First-principles data

Task: estimate the DFT-r2SCAN result for Li at the Σ5 symmetric tilt grain boundary with [001] tilt axis and (210) GB plane in bcc Mo (replacing Mo at the most open boundary site, coverage of one solute atom per 0.89 nm²) (remark: this method missed its lab check).
Answer: segregation energy from a substitutional site in bulk Mo (negative if bound) -0.30 eV

Task: estimate the HSE06 on r2SCAN geometries result for Be-doped BAs (F-43m, 3.12% of B sites substituted, 1.1×10²¹ cm⁻³) (periodic dopants in the neutral charge state, lattice vectors of the r2SCAN-relaxed undoped host, spin-orbit effects omitted) (remark: this method missed its lab check).
Answer: optical effective mass of the holes 0.354 m_e and unscreened plasma energy 2.11 eV

Q: What does RPBE give for S GB diffusion, Σ5 (001) twist boundary in fcc Ir (remark: the same calculation in r2SCAN missed its lab check)?
A: The migration barrier of the pair of substitutional S and a vacancy on Ir sites (along [310]) is 1.61 eV, the migration barrier of the pair of substitutional S and a vacancy on Ir sites (along [-130]) is 1.61 eV and the migration barrier of the S interstitial or interstitialcy (along [310]) is 1.48 eV.

Task: estimate the r2SCAN+rVV10 result for a neutral Y atom on In's site in InN(10-10) surface without adsorbates (1.61 nm² slab cell) (remark: this method missed its lab check).
Answer: segregation energy from the sixth atomic layer to the top atomic layer (negative if favourable) -0.36 eV, segregation energy from the sixth atomic layer to the second atomic layer (negative if favourable) -0.10 eV, segregation energy from the sixth atomic layer to the third atomic layer (negative if favourable) 0.03 eV and segregation energy from the sixth atomic layer to the fourth atomic layer (negative if favourable) 0.01 eV

Q: What does HSE06-D3(BJ)//r2SCAN+rVV10 give for the reaction CH3* + H* → CH4(g) (recombinative desorption) at two bonded surface atoms (Ga-CH3 and As-H) on otherwise clean GaAs(110), strained by −3.0% in its plane (1.27 nm² cell) (remark: not checked against measurements)?
A: The reaction energy (to the separated products) is -0.16 eV, the reaction energy (to the adsorbed products, before desorption) is -0.38 eV and the desorption energy of the gaseous product is 0.22 eV.

Task: estimate the rev-vdW-DF2 result for BF(ads) on Rh(100).
Answer: net Bader charge on the adsorbate 0.06 e, work function change on adsorption (one adsorbate per 1.16 nm²) 0.23 eV and highest harmonic wavenumber of the adsorbate 1167 cm-1

Q: What does rev-vdW-DF2 give for Co(tmeda)Cl adsorbed on Co(0001) (tmeda: tetramethylethylenediamine) (remark: this method missed its lab check; a pose with a barely broken bond is lower; some starts fell apart, so it may be short-lived)?
A: The formation energy (against Co(s), CH4(g), NH3(g), HCl(g) and H2(g)) is 3.48 eV.

Task: estimate the r2SCAN with half a core hole result for an O atom (neighbours Ga at 1.86 Å (which has 4 O), Ga at 2.08 Å (4 O), In at 2.13 Å (5 O), In at 2.47 Å (6 O); 2.46 Å from the defect) at an O vacancy (charge 0; the missing O was bonded to 1 In and 2 Ga; nearest metals In at 1.8 Å, Ga at 1.8 Å, Ga at 2.7 Å, Ga at 3.0 Å and In at 3.6 Å) in amorphous In-Ga oxide (In:Ga = 2:1) (remark: such values missed their lab check; a learned potential made the glass; the structure isn't a minimum in HSE06; it may ionize in a larger cell).
Answer: shift of the onset of the O K-edge absorption (relative to the same atom without the defect) -0.24 eV and shift of the centroid of the O K-edge absorption (relative to the same atom without the defect) -0.31 eV

Q: What does optB88-vdW//rev-vdW-DF2 give for the reaction CuH* → Cu* + H* on Al/Cu-terminated θ-CuAl2(101) (remark: the same calculation in rev-vdW-DF2 missed its lab check)?
A: The activation barrier from the adsorbed reactant is 0.11 eV.

Q: What does rev-vdW-DF2 give for the reaction Ru(CH2CHCHCH2)(PhEt)* → Ru(CH2CHCHCH2)* + PhEt* on Ru(10-15) precovered with 5.9 CO per nm² (1.69 nm² cell, PhEt: ethylbenzene) (remark: this method missed its lab check on clean surfaces' barriers; the clean surface's value is doubtful; the saddle is mainly another motion than the bond's breaking)?
A: The energy of the transition state less that on the clean surface, both relative to the gas is 0.46 eV.

Task: estimate the ωB97M-V/C-PCM//B3LYP-D4 result for the aqueous oxidation of the Si-Si bond of SiF2-Si on an edge of a ten-atom cage cut from silicon and capped with H, as on a (100) face (a cluster model of silicon) by H2O2 with F⁻ (3 further explicit waters, etchant at 1 mol/L, its parts already together, multistep oxidation) (remark: this method missed its lab check).
Answer: Gibbs energy of the reactant complex relative to the separated reactants (25 °C) 11.9 kJ/mol, Gibbs energy of the first transition state relative to the separated reactants (Si-F forms, 25 °C) 13.2 kJ/mol, Gibbs energy of the intermediate relative to the separated reactants (adduct, 25 °C) -13.3 kJ/mol, Gibbs energy of the second transition state relative to the separated reactants (2 Si-O bonds form, Si-Si breaks, O-O breaks and 3 H transfers, 25 °C) 48.4 kJ/mol and Gibbs energy of the product complex relative to the separated reactants (25 °C) -538.3 kJ/mol

Task: estimate the DFT-PBEsol result for Zn at the Σ5 (310)[001] symmetric tilt grain boundary in fcc Al (one solute atom per 1.01 nm²) (remark: only its sign in r2SCAN was checked against measurements).
Answer: Rice-Wang change in the work of separation per solute atom (negative if embrittling) (solute at its most stable site on either fracture surface) -0.13 eV

Task: estimate the DFT-HSE06 result for a pair made of a Sc atom occupying a Zr lattice site and H at an interstitial site in monoclinic ZrO2 (#14) (charge -1, spin 1/2, about C1 symmetry, nucleus: Zr with 7 O at 2.13 to 2.26 Å, with the most spin) (remark: hardly checked against measurements for such a metal; this charge is never the stable one; much of the isotropic part may be the PAW potential's error; the isotropic part is numerically unsure by about 3 MHz; the orbital term is left out, and may be large; the isotropic part lacks core polarization).
Answer: principal ⁹¹Zr hyperfine value (smallest in size) 50.6 MHz, principal ⁹¹Zr hyperfine value (middle in size) 75.4 MHz and principal ⁹¹Zr hyperfine value (largest in size) 93.6 MHz

Q: What does DD-r2SCAN give for a pair made of a Ca atom occupying a Ga lattice site and a P atom occupying a N lattice site in GaN (spin state with total moment 1 μB for defect charge +2 and 0 μB for defect charge +1, metastable form of the defect at charge +1) (remark: it has rearranged away from the named sites; one charge is never the lowest (negative U))?
A: The transition level above valence band (+2/+1) is 0.99 eV and the transition level below conduction band (+2/+1) is 2.70 eV.

Task: estimate the r2SCAN+rVV10 result for the band of the rock of CH2 bonded to C and N (mixed with the rock of CH3 bonded to C; the highest in wavenumber of 3 such; 2 modes per cell) at the reacting site after the step O-H* + Hf(NEt2)4 → O-Hf(NEt2)3* + HNEt2 on SiO2(101) (α-cristobalite, 4.9 single silanols/nm²) (lateral cell size 1.6 nm²) (remark: the product may have lower forms).
Answer: share of the named motion in the band 42 %

Q: What does DFT-HSE06 give for an oxygen vacancy (V_O) in the vicinity of the β-Ga2O3(-201)/amorphous Al2O3 interface (within a-Al2O3, 3.1 Å beyond interface 1, first shell of 3 Al) (remark: one site in one model; one charge is only metastable; a lower structure may be missing; this method missed its lab check; includes rebonding)?
A: The vertical level above valence band of β-Ga2O3 (charge +1 to +2) is 2.40 eV, the relaxation energy after the vertical transition (charge +1 to +2) is 2.77 eV and the mass-weighted displacement ΔQ between the charge states (+2/+1) is 6.1 amu^½ Å.